With HSE06 on r²SCAN+rVV10 geometries, we obtain for a free-standing (100) slab of polar orthorhombic (Pca21) Hf0.5Zr0.5O2 with 4 cation layers (2 H2O adsorbed for every 26 Å² of each face, alternately stacked Hf and Zr planes, polar direction parallel to c) (remark: not checked against measurements; sensitive to the arrangement of H) a vacuum level on the side the polarization points toward minus that on the opposite side of -0.30 eV and an ionisation energy change ΔIE from the bare film (bulk band-edge reference, two-face average) of -1.59 eV.

Calculations on the reaction H* + H* → H2(g) (recombinative desorption) at two neighbouring top atoms (Ga-H and Ga-H) on H-covered GaN(0001), strained by −3.0% in its plane (0.75 ML H coverage, 0.99 nm² surface cell) with r²SCAN+rVV10 (remark: not checked against measurements) yield a ΔE_rxn (separated products) of 2.42 eV, a surface reaction energy excluding product desorption of 2.20 eV and a desorption energy of the gaseous product of 0.22 eV.